Computed values

LaLiO6Sn2 (I-42m) / GGA-PBE / atomic volume 13 Å3/atom
Ta3W2Ru5 (P4/mmm) / WC / atomic volume 15 Å3/atom
LaO6Pb2Ta (R3) / GGA-PBEsol / atomic volume 16 Å3/atom
Sm6Co2Ga (Immm) / GGA-PBE / atomic volume 26 Å3/atom
As3GaIn2 (P3m1) / LDA / atomic volume 26 Å3/atom
Hf3ZrO8 (I-42m), -2% uniaxial strain along [001] / GGA-PBEsol / atomic volume 11 Å3/atom
ordered Ge0.5Sn0.5Se0.5Te0.5 (R3m) / PET-OMat-S (machine-learned potential) / atomic volume 28 Å3/atom
B4Fe7Ni (Amm2), at 2.5 GPa / PET-OMat-S (machine-learned potential) / atomic volume 9 Å3/atom